First-principles data

Compound, Symmetry, Theory, Volume [Å³ per atom]
Hf5Al, Cmmm, r2SCAN-L, 21.0